{"compound": "InAl3As4", "space_group": "P-43m", "system": "Sn on As's site, an ordered alloy", "method": "HSE06", "remark": "not checked against measurements", "full width at half maximum of the emission band at 300 K for electron capture at charge 0 [eV]": 0.30}
{"compound": "magnesium aluminum oxide spinel", "space_group": "Fd-3m, no. 227", "system": "K-for-Al substitution (KAl)", "method": "DD-RSH-CAM", "full width at half maximum of the emission band at 300 K for electron capture at charge -1 [eV]": 0.82}
{"compound": "zinc-blende ZnS", "space_group": "F-43m", "system": "Cu on Zn's site", "method": "HSE06", "remark": "this method missed its lab check on levels", "full width at half maximum of the emission band at 300 K for electron capture at charge 0 [eV]": 0.29}
{"compound": "YAG (yttrium aluminum garnet)", "space_group": "Ia-3d, no. 230", "system": "Ce-for-Y substitution (CeY)", "method": "DD-RSH-CAM", "remark": "not checked against measurements", "PL FWHM (300 K, hole capture, initial charge 0) [eV]": 0.77}
{"compound": "AlInP2", "space_group": "P-4m2, no. 115", "system": "Ba-for-In substitution (BaIn)", "method": "HSE06", "remark": "a charge may not be stable; not checked against measurements", "full width at half maximum of the emission band at 300 K for electron capture at charge 0 [eV]": 0.30}
{"compound": "cubic lanthana", "system": "N-for-O substitution (NO)", "method": "HSE06", "remark": "not checked against measurements", "full width at half maximum of the emission band at 300 K for electron capture at charge 0 [eV]": 0.59}
{"compound": "MgZn3Se4", "space_group": "P-43m", "system": "interstitial Ti, an ordered alloy", "method": "DD-RSH-CAM", "remark": "a lower state may be missing; this method missed its lab check on levels", "PL FWHM (300 K, hole capture, initial charge +1) [eV]": 0.31}
{"compound": "rhombohedral bismuth(III) telluride", "system": "interstitial Ni (Ni_i)", "method": "HSE06", "remark": "a lower state may be missing; a charge may not be stable; this method missed its lab check on levels", "full width at half maximum of the emission band at 300 K for electron capture at charge +2 [eV]": 0.21}
{"compound": "AlGa7As8", "space_group": "F-43m, no. 216", "system": "interstitial Ru (Ru_i), atomically ordered alloy", "method": "HSE06", "remark": "a lower state may be missing; this method missed its lab check on levels", "full width at half maximum of the emission band at 300 K for electron capture at charge +1 [eV]": 0.21}
{"compound": "HfZrO4", "space_group": "P21", "system": "Pd on Hf's site, an ordered alloy", "method": "DD-RSH-CAM", "full width at half maximum of the emission band at 300 K for electron capture at charge -1 [eV]": 0.84}
{"compound": "paraguanajuatite (bismuth(III) selenide)", "system": "Fe-for-Bi substitution (FeBi)", "method": "HSE06", "remark": "this method missed its lab check on levels", "full width at half maximum of the emission band at 300 K for electron capture at charge 0 [eV]": 0.28}
{"compound": "MgZnSe2", "space_group": "P-4m2", "system": "interstitial Ti, an ordered alloy", "method": "HSE06", "remark": "a lower state may be missing; this method missed its lab check on levels", "PL FWHM (300 K, hole capture, initial charge +1) [eV]": 0.32}
{"compound": "Al3GaP4", "space_group": "P-43m, no. 215", "system": "Ni-for-Al substitution (NiAl), atomically ordered alloy", "method": "HSE06", "remark": "this method missed its lab check on levels", "full width at half maximum of the emission band at 300 K for electron capture at charge 0 [eV]": 0.27}
{"compound": "CdI2-type hafnium disulphide", "system": "interstitial Ti (Ti_i)", "method": "HSE06", "remark": "a lower state may be missing; a less sure level; this method missed its lab check on levels", "PL FWHM (300 K, hole capture, initial charge +2) [eV]": 0.39}
{"compound": "zinc-blende boron phosphide", "system": "Pd-for-B substitution (PdB)", "method": "HSE06", "full width at half maximum of the emission band at 300 K for electron capture at charge +1 [eV]": 0.23}
{"compound": "AlGaSb2", "space_group": "P-4m2, no. 115", "system": "interstitial Ta (Ta_i), atomically ordered alloy", "method": "DD-RSH-CAM", "remark": "a lower state may be missing; this method missed its lab check on levels", "full width at half maximum of the emission band at 300 K for electron capture at charge +2 [eV]": 0.17}
{"compound": "AlGa3P4", "space_group": "P-43m, no. 215", "system": "Cr-for-Al substitution (CrAl), atomically ordered alloy", "method": "DD-RSH-CAM", "remark": "this method missed its lab check on levels", "full width at half maximum of the emission band at 300 K for electron capture at charge 0 [eV]": 0.27}
{"compound": "silicon carbodiimide nitride (Si2CN4)", "space_group": "Aea2, no. 41", "system": "interstitial W (W_i)", "method": "DD-RSH-CAM", "remark": "a lower state may be missing; this method missed its lab check on levels", "full width at half maximum of the emission band at 300 K for electron capture at charge +1 [eV]": 0.73}
{"compound": "CdMg3Te4", "space_group": "P-43m, no. 215", "system": "Ag-for-Mg substitution (AgMg), atomically ordered alloy", "method": "HSE06", "full width at half maximum of the emission band at 300 K for electron capture at charge 0 [eV]": 0.26}